DFT results

1. tetragonal B2PN (space group I-42d, tetragonal): GGA-PBEsol hole effective mass m_h* harmonically averaged over directions 0.775 m0, Hill shear modulus 225.2 GPa, Hill-averaged Young's modulus 516.3 GPa, C11 494.3 GPa, C12 117.1 GPa
2. Fr2PI5 (space group I4mm): r2SCAN+D3(BJ)-ATM hole effective mass m_h* harmonically averaged over directions 1.532 m0
3. rhombohedral ordered In0.5Ga0.5Se (space group R3m, rhombohedral): LDA hole effective mass m_h* harmonically averaged over directions 0.118 m0
4. half-Heusler ZrPtPb: r²SCAN hole effective mass m_h* harmonically averaged over directions 0.316 m0, Hill shear modulus 58.39 GPa, Hill-averaged Young's modulus 152.9 GPa, C11 202.3 GPa, C12 99.82 GPa